Q: What does LAK on r2SCAN geometries give for an In atom (bonded to 5 O at 2.06 to 2.19 Å) in a-In–Ga–Zn–O with cation ratio In:Ga:Zn = 10:1:1 (pristine structure from quench run 6) (remark: such values missed their lab check, which had only other elements; a learned potential made the glass; the sign means little, as η is near 1)?
A: The ¹¹⁵In quadrupolar coupling constant C_Q is 128 MHz.

Task: estimate the HSE06 on r2SCAN geometries result for an In atom (bonded to 6 O; 3.98 Å from the defect) at an O vacancy with two H 4.0 and 5.8 Å away (charge +2; as one H on metal and a hydroxyl; the missing O was bonded to 3 Ga; the metals nearest to the vacant site are Ga at 2.1 Å, Ga at 2.2 Å, Ga at 2.6 Å, Ga at 2.8 Å and Ga at 3.0 Å) in amorphous indium-gallium oxide (1:5 In:Ga) (remark: such values missed their lab check, which had only other elements; a learned potential made the glass; includes a lasting rearrangement of the glass; the sign means little, as η is near 1).
Answer: ¹¹⁵In quadrupolar coupling constant C_Q -173 MHz

Task: estimate the r2SCAN result for an In atom (bonded to 5 O; 3.20 Å from the defect) at an O vacancy holding one H (charge +1; as H on metal; the missing O was bonded to 3 In; nearest metals In at 2.0 Å, In at 2.3 Å, In at 2.4 Å, In at 3.1 Å and In at 3.2 Å) in amorphous indium-zinc oxide (2:1 In:Zn) (remark: such values missed their lab check, which had only other elements; a learned potential made the glass; the structure isn't a minimum in HSE06).
Answer: ¹¹⁵In quadrupolar coupling constant C_Q 358 MHz and electric field gradient asymmetry parameter 0.23

Task: estimate the r2SCAN with semicore states result for an In atom (bonded to 5 O at 2.07 to 2.33 Å) in amorphous In-Ga oxide (In:Ga = 2:1) (defect-free, quenched sample 8) (remark: such values missed their lab check, which had only other elements; a learned potential made the glass).
Answer: ¹¹⁵In quadrupolar coupling constant C_Q 423 MHz

Task: estimate the HSE06 on r2SCAN geometries result for an In atom (bonded to 5 O; 3.30 Å from the defect) at interstitial H (charge -1; as H on metal; nearest metals Zn at 1.7 Å, In at 1.8 Å, In at 2.6 Å, In at 3.3 Å and Ga at 3.7 Å) in a-In–Ga–Zn–O with cation ratio In:Ga:Zn = 3:2:1 (remark: such values missed their lab check, which had only other elements; a learned potential made the glass; usually not the lowest form at this charge).
Answer: ¹¹⁵In quadrupolar coupling constant C_Q -203 MHz

Task: estimate the LAK on r2SCAN geometries result for an In atom (bonded to 5 O; 2.71 Å from the defect) at interstitial H (charge +1; as a hydroxyl; nearest metals In at 2.6 Å, In at 2.7 Å, In at 2.8 Å, In at 2.9 Å and Ga at 3.1 Å) in a-In–Ga–Zn–O with cation ratio In:Ga:Zn = 4:2:3 (remark: such values missed their lab check, which had only other elements; a learned potential made the glass).
Answer: ¹¹⁵In quadrupolar coupling constant C_Q 211 MHz

Q: What does HSE06 on r2SCAN geometries give for an In atom (bonded to 4 O; 3.63 Å from the defect) at an O vacancy holding one H (charge +1; as H on metal; the missing O was bonded to 3 In; nearest metals In at 2.0 Å, In at 2.0 Å, In at 2.2 Å, Zn at 3.3 Å and In at 3.6 Å) in amorphous In-Zn oxide (In:Zn = 5:1) (remark: such values missed their lab check, which had only other elements; a learned potential made the glass)?
A: The ¹¹⁵In quadrupolar coupling constant C_Q is 290 MHz.

Task: estimate the LAK on r2SCAN geometries result for an In atom (bonded to 5 O; 2.26 Å from the defect) at an O vacancy holding one H (charge +1; as H on metal; the missing O was bonded to 4 In; nearest metals In at 2.1 Å, In at 2.2 Å, In at 2.3 Å, In at 2.8 Å and In at 3.8 Å) in amorphous In-Ga-Zn oxide (In:Ga:Zn = 4:1:1) (remark: such values missed their lab check, which had only other elements; a learned potential made the glass).
Answer: ¹¹⁵In quadrupolar coupling constant C_Q 249 MHz

Q: What does LAK on r2SCAN geometries give for an In atom (bonded to 5 O; 3.46 Å from the defect) at an O vacancy (charge +2; the missing O was bonded to 2 In and 2 Zn; nearest metals In at 2.0 Å, In at 2.2 Å, Zn at 2.6 Å, Zn at 2.9 Å and Zn at 3.1 Å) in a-In–Ga–Zn–O with cation ratio In:Ga:Zn = 3:1:1 (remark: such values missed their lab check, which had only other elements; a learned potential made the glass; includes a lasting rearrangement of the glass)?
A: The ¹¹⁵In quadrupolar coupling constant C_Q is 285 MHz.

Q: What does LAK on r2SCAN geometries give for an In atom (with a share of the trapped electrons; neighbours O at 2.15, 2.21, 2.24, 2.28 and 2.40 Å; nearest metal In at 2.78 Å; 2.86 Å from the defect) at interstitial H (charge -1; as a hydroxyl; nearest metals Ga at 2.3 Å, Zn at 2.5 Å, In at 2.6 Å, In at 2.8 Å and Zn at 2.8 Å) in a-In–Ga–Zn–O with cation ratio In:Ga:Zn = 3:1:2 (remark: such values missed their lab check, which had only other elements; a learned potential made the glass; it may ionize in a larger cell; metals trap two of the electrons, and in HSE06 such forms are almost never as stable as charge +1)?
A: The ¹¹⁵In quadrupolar coupling constant C_Q is -260 MHz and the electric field gradient asymmetry parameter is 0.82.

Q: What does LAK on r2SCAN geometries give for an In atom (bonded to 6 O at 2.12 to 2.23 Å) in amorphous indium-zinc oxide (1:1 In:Zn) (pristine structure from quench run 6) (remark: such values missed their lab check, which had only other elements; a learned potential made the glass; the sign means little, as η is near 1)?
A: The ¹¹⁵In quadrupolar coupling constant C_Q is -111 MHz.

Task: estimate the r2SCAN with semicore states result for an In atom (bonded to 6 O at 2.14 to 2.46 Å) in a-In–Ga–Zn–O with cation ratio In:Ga:Zn = 5:1:3 (pristine structure from quench run 5) (remark: such values missed their lab check, which had only other elements; a learned potential made the glass).
Answer: ¹¹⁵In quadrupolar coupling constant C_Q 168 MHz

Q: What does HSE06 on r2SCAN geometries give for an In atom (bonded to 5 O; 3.59 Å from the defect) at an O vacancy (charge +2; the missing O was bonded to 2 Ga; nearest metals Ga at 2.2 Å, Ga at 2.7 Å, Ga at 2.9 Å, In at 3.4 Å and In at 3.5 Å) in amorphous In-Ga oxide (In:Ga = 1:2) (remark: such values missed their lab check, which had only other elements; a learned potential made the glass; the sign means little, as η is near 1)?
A: The ¹¹⁵In quadrupolar coupling constant C_Q is 215 MHz.

Q: What does LAK on r2SCAN geometries give for an In atom (bonded to 6 O at 2.05 to 2.38 Å) in a-In–Ga–Zn–O with cation ratio In:Ga:Zn = 2:3:1 (pristine structure from quench run 5) (remark: such values missed their lab check, which had only other elements; a learned potential made the glass)?
A: The ¹¹⁵In quadrupolar coupling constant C_Q is 160 MHz.

Task: estimate the HSE06 on r2SCAN geometries result for an In atom (bonded to 6 O; 2.53 Å from the defect) at interstitial H (charge -1; as H on metal; nearest metals In at 2.1 Å, In at 2.2 Å, In at 2.4 Å, In at 2.5 Å and In at 3.2 Å) in a-In2O3 (remark: such values missed their lab check, which had only other elements; a learned potential made the glass; usually not the lowest form at this charge; includes a lasting rearrangement of the glass).
Answer: ¹¹⁵In quadrupolar coupling constant C_Q -329 MHz

Q: What does HSE06 on r2SCAN geometries give for an In atom (bonded to 6 O; 3.61 Å from the defect) at an O vacancy (charge +2; the missing O was bonded to 1 In, 1 Ga and 2 Zn; nearest metals Zn at 2.2 Å, Ga at 2.3 Å, Zn at 2.4 Å, In at 2.6 Å and Zn at 3.4 Å) in a-In–Ga–Zn–O with cation ratio In:Ga:Zn = 2:1:3 (remark: such values missed their lab check, which had only other elements; a learned potential made the glass)?
A: The ¹¹⁵In quadrupolar coupling constant C_Q is -260 MHz.

Task: estimate the HSE06 on r2SCAN geometries result for an In atom (bonded to 5 O; 3.67 Å from the defect) at an O vacancy holding one H (charge +1; as H on metal; the missing O was bonded to 2 In and 1 Ga; nearest metals Ga at 1.7 Å, In at 2.2 Å, In at 2.3 Å, In at 3.6 Å and In at 3.7 Å) in amorphous indium-gallium oxide (1:1 In:Ga) (remark: such values missed their lab check, which had only other elements; a learned potential made the glass).
Answer: ¹¹⁵In quadrupolar coupling constant C_Q -196 MHz

Task: estimate the HSE06 on r2SCAN geometries result for an In atom (bonded to 5 O; 3.63 Å from the defect) at an O vacancy holding two H (charge 0; as two H on metals; the missing O was bonded to 4 Zn; nearest metals Zn at 1.7 Å, Zn at 2.0 Å, Zn at 2.5 Å, Zn at 3.1 Å and Zn at 3.4 Å) in amorphous indium-zinc oxide (1:3 In:Zn) (remark: such values missed their lab check, which had only other elements; a learned potential made the glass; includes a lasting rearrangement of the glass).
Answer: ¹¹⁵In quadrupolar coupling constant C_Q -223 MHz

Q: What does r2SCAN give for an In atom (bonded to 5 O; 3.97 Å from the defect) at interstitial H (charge +1; as a hydroxyl; nearest metals Zn at 2.4 Å, In at 2.5 Å, In at 2.6 Å, In at 2.7 Å and In at 3.0 Å) in a-In–Ga–Zn–O with cation ratio In:Ga:Zn = 5:1:6 (remark: such values missed their lab check, which had only other elements; a learned potential made the glass; the structure isn't a minimum in HSE06; the sign means little, as η is near 1)?
A: The ¹¹⁵In quadrupolar coupling constant C_Q is 145 MHz and the electric field gradient asymmetry parameter is 0.92.

Task: estimate the HSE06 on r2SCAN geometries result for an In atom (bonded to 5 O; 3.70 Å from the defect) at an O vacancy holding one H (charge -1; as H on metal; the missing O was bonded to 3 In; nearest metals In at 1.7 Å, In at 1.7 Å, In at 2.2 Å, Zn at 3.1 Å and Zn at 3.3 Å) in amorphous InGaZnO4 with a low mass density of 4.75 g cm⁻³ (remark: such values missed their lab check, which had only other elements; a learned potential made the glass; it may ionize in a larger cell; metals trap two of the electrons, and in HSE06 such forms are almost never as stable as charge +1).
Answer: ¹¹⁵In quadrupolar coupling constant C_Q 437 MHz

Q: What does r2SCAN give for an In atom (bonded to 5 O; to 6 O without the defect; 3.57 Å from the defect) at interstitial H (charge -1; as H on metal; nearest metals Zn at 1.6 Å, Zn at 1.7 Å, Zn at 3.2 Å, Zn at 3.2 Å and Zn at 3.2 Å) in amorphous indium-zinc oxide (1:2 In:Zn) (remark: such values missed their lab check, which had only other elements; a learned potential made the glass; usually not the lowest form at this charge; the sign means little, as η is near 1)?
A: The ¹¹⁵In quadrupolar coupling constant C_Q is -216 MHz and the electric field gradient asymmetry parameter is 0.94.

Task: estimate the LAK on r2SCAN geometries result for an In atom (bonded to 6 O at 2.16 to 2.47 Å) in a-In–Ga–Zn–O with cation ratio In:Ga:Zn = 1:4:1 (pristine structure from quench run 4) (remark: such values missed their lab check, which had only other elements; a learned potential made the glass).
Answer: ¹¹⁵In quadrupolar coupling constant C_Q 249 MHz

Task: estimate the r2SCAN result for an In atom (bonded to 6 O; 2.92 Å from the defect) at interstitial H (charge +1; as a hydroxyl; nearest metals In at 2.7 Å, In at 2.7 Å, In at 2.8 Å, In at 2.9 Å and In at 3.0 Å) in amorphous indium-gallium oxide (3:1 In:Ga) (remark: such values missed their lab check, which had only other elements; a learned potential made the glass; includes a lasting rearrangement of the glass).
Answer: ¹¹⁵In quadrupolar coupling constant C_Q 245 MHz and electric field gradient asymmetry parameter 0.86

Task: estimate the HSE06 on r2SCAN geometries result for an In atom (bonded to 5 O; 3.68 Å from the defect) at an O vacancy (charge +2; the missing O was bonded to 2 In and 2 Zn; nearest metals Zn at 2.3 Å, In at 2.3 Å, In at 2.3 Å, Zn at 2.8 Å and Zn at 3.2 Å) in a-In–Ga–Zn–O with cation ratio In:Ga:Zn = 1:1:2 (remark: such values missed their lab check, which had only other elements; a learned potential made the glass).
Answer: ¹¹⁵In quadrupolar coupling constant C_Q 186 MHz